Li2AgAsSe4 [I-4] was studied in r2SCAN+rVV10, where its average Li Bader charge equals 0.88 e, its average Ag Bader charge equals 0.31 e, its average As Bader charge equals 0.70 e and its average Se Bader charge equals -0.70 e.

monoclinic niobium tetrabromide [C2/m, monoclinic] was studied in r2SCAN+rVV10, where its stiffness matrix element C46 equals 1.2 GPa.

Within r2SCAN+U+rVV10, monoclinic RhCoKCl₆ [C2, monoclinic] is found to have an E_form of -1.22 eV atom⁻¹.

trigonal Ga₃Ca₃Ge₃O₁₄ [P321, trigonal] was studied in r²SCAN, where its maximum ρλ over the transport axes equals 293 ×10⁻¹⁶ Ω m² and its degree of transport spin polarisation equals -100 %.

rhombohedral SnCaB₂S₆ [R-3, rhombohedral] was studied in r²SCAN, where its V_zz(B) equals 2.41 ×10²¹ V/m², its B-site field-gradient asymmetry parameter equals 0.00, its B NQCC (absolute value) equals 2.36 MHz, its highest B NQR frequency equals 1.18 MHz, its V_zz(S) equals -10.9 ×10²¹ V/m² and its S-site field-gradient asymmetry parameter equals 0.83.

Within r²SCAN, tetragonal Ga₁₂RhLa₂ [P4/nbm, tetragonal] is found to have a nearest-neighbour Ga–Ga distance of 2.46 Å, a first-neighbor distance r(Rh–Ga) of 2.53 Å and a first-neighbor distance r(La–Ga) of 3.19 Å.

Within HSE, monoclinic Ba₆P₂NS [P2₁/c, monoclinic] is found to have a calculated bandgap of 0.00 eV.

Within r²SCAN, hexagonal ZnNb₂C [P6₃/mmc, hexagonal] is found to have a first-neighbor distance r(Nb–C) of 2.18 Å and a first-neighbor distance r(Nb–Zn) of 2.85 Å.